Computed values

Q: What does GGA-PBEsol give for tetragonal (P42/nmc) HfO2 with Cr on 12.5% of the cation sites and compensating vacancies on 3.12% of the O sites (stress-free, one quasi-random Hf28Cr4O62 cell) (remark: not checked against measurements; the tetragonal cell is distorted, and is tetragonal only on average)?
A: The computed band gap (counting any defect levels) is 0.4 eV.

Task: estimate the RPBE result for Ru at the Σ5 (210)[001] symmetric tilt grain boundary in fcc Cu (1.17 solute atoms per nm²) (remark: the same calculation in r2SCAN missed its lab check).
Answer: segregation energy from its most stable site in bulk Cu (negative if bound) (most stable site) 0.03 eV

Task: estimate the r2SCAN meta-GGA result for an O atom (bonded to 3 In and 1 Zn; 3.91 Å from the defect) at interstitial H (charge -1; as a hydroxyl; nearest metals Zn at 2.5 Å, In at 2.8 Å, In at 2.8 Å, Ga at 3.0 Å and Ga at 3.1 Å) in amorphous oxide with a metal composition of In:Ga:Zn = 4:1:1 (remark: not checked against measurements; a learned potential made the glass; it may ionize in a larger cell; metals trap two of the electrons, and in HSE06 such forms are almost never as stable as charge +1; without the cell's charged background, about 0.2 eV higher per unit of positive charge; with the core hole its sign may differ).
Answer: initial-state O 1s binding-energy shift (relative to its element's mean in the defect-free film) 0.28 eV and initial-state O 1s binding-energy shift (relative to the same atom without the defect) 0.13 eV

Task: estimate the HSE06 on r²SCAN geometries result for an O atom (bonded to 3 In; to 3 In and 1 Zn without the defect; 2.02 Å from the defect) at an O vacancy (charge +2; the missing O was bonded to 2 In and 2 Zn; nearest metals In at 2.0 Å, Zn at 2.4 Å, In at 2.5 Å, Zn at 3.2 Å and Zn at 3.3 Å) in amorphous oxide with a metal composition of In:Ga:Zn = 1:1:2 (remark: such values missed their lab check; a learned potential made the glass; includes a lasting rearrangement of the glass).
Answer: quadrupole coupling C_Q of ¹⁷O 6.15 MHz

Q: What does HSE06 on r²SCAN geometries give for the intrinsic stacking fault on (111) in AlSb (F-43m, #216) (3% compressive strain normal to the plane, including the work done against the constant normal stress) (remark: not checked against measurements)?
A: The fault energy is 39.4 mJ/m².

Q: What does PBE0-D3(BJ)//ωB97X-D3(BJ) give for the gas-phase dissociation GeHCl2 → GeHCl + Cl (remark: not checked against measurements)?
A: The bond dissociation energy at 0 K is 2.69 eV.

Q: What does PBEsol ΔSCF on r²SCAN+rVV10 geometries give for a C atom (bonded to H and 2 C, and to Si of the surface; one of 4 alike) of intact adsorbed benzene on adsorbate-free Si(100) with buckled Si-Si dimers in a p(2×2) arrangement (surface coverage 0.85 nm⁻²) (remark: not checked against measurements)?
A: The core-level C 1s binding-energy shift (relative to C bonded to H and 2 C in gaseous C6H6) is -1.05 eV.

Q: What does CCSD(T)//ωB97X-D3(BJ) give for the gas-phase ion-pair formation e⁻ + ZrI4 → ZrI3⁺ + I⁻ + e⁻ (remark: not checked against measurements)?
A: The thermochemical threshold energy at 0 K is 7.80 eV.

Q: What does PBEsol + harmonic transition-state theory on rescaled r²SCAN geometries and vibrations give for migration of the chlorine interstitial in NTi (Fm-3m, #225) (at rest Cl takes a site of N and pushes that atom out, under 1 bar of Cl2, as if the solution stayed dilute and no compound formed) (remark: not checked against measurements; the small cell strains the interstitial, raising its energy; the small cell strains the saddle, raising its energy)?
A: The log10 of the permeability in atoms/(m s) (100 °C) is -132.3, the log10 of the permeability in atoms/(m s) (400 °C) is -65.5 and the log10 of the permeability in atoms/(m s) (800 °C) is -34.6.

Task: estimate the rev-vdW-DF2 result for the conversion of adsorbed CHCHO and adsorbed oxygen into adsorbed CCHO and adsorbed OH on Mo(321).
Answer: C-H distance in the transition state (breaking bond) 1.53 Å, H-O distance in the transition state (forming bond) 1.25 Å, magnitude of the transition state's imaginary frequency (rigid slab) 1465 cm-1, net Bader charge on the adsorbate in the transition state -2.30 e and zero-point correction to the forward barrier -0.15 eV

Task: estimate the transition-state theory on r²SCAN+rVV10 result for the reaction O-H* + Ru(EtCp)2 → O-Ru(EtCp)* + EtCpH (Ru(EtCp)2 = bis(ethylcyclopentadienyl)ruthenium) at a full inhibitor layer of trimethoxy(propyl)silane (bound by Si(nPr)(OMe)3 + H* → SiC5H13O2* + CH4O; 2.3 per nm²) on hydroxylated monoclinic ZrO2(-111), with 4.5 bridging OH per nm² (1.33 nm² cell, gas at 10 Pa) (remark: not checked against measurements; from a constrained structure, not a true saddle; the final products' energy is unknown; with estimated vibrations).
Answer: log10 of the net rate per site in s⁻¹, ignoring competing reactions (150 °C) -49.4, log10 of the net rate per site in s⁻¹, ignoring competing reactions (250 °C) -40.3 and log10 of the net rate per site in s⁻¹, ignoring competing reactions (350 °C) -34.1

Q: What does r²SCAN+rVV10 give for tetragonal (P42/nmc) HfO2 doped with 18.8 at.% Ge (cation basis) (unstressed, disorder represented by a single Hf26Ge6O64 quasirandom cell) (remark: this method missed its lab check; the monoclinic phase is strongly distorted; the tetragonal cell is distorted, and is tetragonal only on average)?
A: The energy relative to the monoclinic phase is 8.7 meV per formula unit.

Q: What does scalar-relativistic r²SCAN give for an isolated neutral Co–Pb atom pair (in the lowest electronic state located)?
A: The energy of the next electron configuration found above the lowest (0.4 Å apart) is 0.37 eV, the energy of the next electron configuration found above the lowest (0.45 Å apart) is 0.72 eV, the energy of the next electron configuration found above the lowest (0.7 Å apart) is 0.60 eV, the energy of the next electron configuration found above the lowest (0.8 Å apart) is 0.87 eV, the energy of the next electron configuration found above the lowest (1 Å apart) is 0.53 eV and the energy of the next electron configuration found above the lowest (1.2 Å apart) is 0.33 eV.

Task: estimate the LAK on r²SCAN geometries result for an O atom (bonded to 2 Ga and 1 Zn at 1.83 to 2.02 Å) in amorphous InGaZnO4 with a low mass density of 4.75 g cm⁻³ (defect-free, melt-quenched sample 3) (remark: such values missed their lab check; a learned potential made the glass).
Answer: quadrupole coupling C_Q of ¹⁷O 5.36 MHz

Task: estimate the r²SCAN with HSE06 band edges result for tungsten at an interstitial site (W_i) in Dy2O3 (Ia-3, #206) (under the most favourable growth conditions for the dopant, Δμ_W = 0 eV relative to the elemental phase) (remark: a lower state may be missing; the guest's 4f shell is frozen; not checked against measurements).
Answer: formation energy with Fermi level at valence band top (charge +2) -0.90 eV, formation energy with Fermi level at valence band top (charge +1) 2.47 eV and formation energy with Fermi level at valence band top (charge 0) 6.71 eV

Q: What does r²SCAN+rVV10 give for a 3-atom Ru cluster on 4H-SiC(0001), with one H on each top Si atom (lowest form found, including any reaction with the surface) (remark: it reacts with the surface, and a lower structure may well be missing)?
A: The shortest Ru-Ru distance within the cluster is 2.83 Å, the shortest distance to a surface H atom is 1.60 Å, the net Bader charge on the cluster is -0.46 e, the net Hirshfeld spin moment on the cluster is 1.7 μB and the adhesion energy against the free cluster frozen in this shape (positive if bound) is 8.48 eV.